Computed values

The reaction BH3(g) → BH2* + H* (dissociative adsorption; BH2 goes to the Ge rest atom and H to the Ge adatom) at an adatom and the nearest rest atom (bare Ge and bare Ge) on adatom-reconstructed clean Ge(111)-2×2 (1.66 nm² cell) was studied in r2SCAN+rVV10 (remark: this method missed its lab check on barriers; other bonds change too), where its activation barrier (from the adsorbed state) equals 1.04 eV, its transition-state energy (relative to the separated reactants) equals -0.22 eV and its reverse barrier equals 0.43 eV. The Ti_Si–H_i center in β-silicon nitride [P6_3/m] (charge 0, Cs symmetry, local vibrational mode: the highest of 3, mainly a stretch of N-H) was studied in r²SCAN, where its anharmonic fundamental wavenumber (along this mode alone) equals 3161 cm-1, its anharmonic first-overtone wavenumber equals 6174 cm-1, its anharmonic fundamental wavenumber (with D in place of H) equals 2335 cm-1, its anharmonic H/D wavenumber ratio equals 1.354 and its anharmonic change of the wavenumber (from the harmonic one) equals -4.4 %.